Calculations on C1 Co2 Sc1 (space group P6$_2$22, No. 180) with vdW-DF-cx yield a density of states within about 0.4 eV of the Fermi level of 0.878 states/eV per atom.

Calculations on a (001) film of LaIr4Ge6 (about 9 Å thick (on the ordered crystal's own axes), with Sn for the outermost Ge) with SG4 yield a density of states within about 0.2 eV of the Fermi level of 0.554 states/eV per atom.

Calculations on a neutral W vacancy (VW) (site 3 of 3) in Nb1 S1 Se7 W3 (space group Pm, No. 6) (cell size N$_{atoms}$ = 24) with r2SCAN+rVV10 yield a density of states within about 0.4 eV of the Fermi level of 0.396 states/eV per atom.

With r²SCAN, we obtain for La5 Ni1 Te2 (space group Pbam, No. 55) a density of states within about 0.4 eV of the Fermi level of 1.104 states/eV per atom.

With HSE, we obtain for Se substituting for Cl in Rb2TiCl4Br2 (space group I4/mmm) (1 in 16) a calculated widest gap near the Fermi level of 1.851 eV, a calculated gap between filled and empty levels of 1.851 eV, a net spin moment of the cell of 1 μB and a largest spin moment on one atom of 0.551 μB.

Calculations on the (010) Co1 Cu2 Sc3 surface (space group Cmmm, No. 65) (film thickness 20.2 Å) with LDA yield a work function of 3.77 eV.

Calculations on the (001) surface of PtCu2 (space group I41/amd) (5.6 Å film) with r²SCAN yield a work function of 5.30 eV.

With r²SCAN, we obtain for a W-on-Ge substitution (WGe) in Ge1 S2 (space group I$\bar{4}$2d, No. 122) (1/10 substitution) (remark: doubtful) a substitution energy of 0.78 eV.

With vdW-DF3-opt1, we obtain for the (100) Al1 Hf1 Rh1 surface (space group Pnma, No. 62) (film thickness 12.6 Å) a density of states within about 0.2 eV of the Fermi level of 0.561 states/eV per atom.

Calculations on a neutral Th vacancy (6-fold site) in Th3N4 (space group R-3m) (28-atom cell, N-rich) with GGA-PBEsol yield a formation energy of 5.64 eV.

With r2SCAN+SOC, we obtain for the (10$\bar{1}$1) Ag2 Pt3 surface (space group R$\bar{3}$m, No. 166) (film thickness 7.2 Å) (remark: doubtful: it includes the strain energy of another functional's geometry) a surface energy of 1.68 J/m².

Calculations on the (110) Al4 Cr1 surface (space group I4/m, No. 87) (film thickness 9.1 Å) with r²SCAN (remark: doubtful) yield a surface energy of 1.44 J/m².

Calculations on the (10$\bar{1}$0) Al3 Ga2 Ru1 Sc3 surface (space group P$\bar{6}$2m, No. 189) (film thickness 11.4 Å) with HSEsol (remark: doubtful: it includes the strain energy of another functional's geometry) yield a surface energy of 1.78 J/m².

With r2SCAN+D3(BJ), we obtain for the (100) La2 O1 Sn1 surface (space group P4/nmm, No. 129) (film thickness 9.4 Å) a work function of 2.61 eV.

Calculations on Ca1 Ga1 Pt1 (space group P$\bar{6}$m2, No. 187) with optPBE-vdW yield a density of states within about 0.4 eV of the Fermi level of 0.553 states/eV per atom.

With r²SCAN, we obtain for the (010) Se3 Ta2 surface (space group P2$_1$/m, No. 11) (film thickness 6.7 Å) a density of states within about 0.2 eV of the Fermi level of 0.374 states/eV per atom.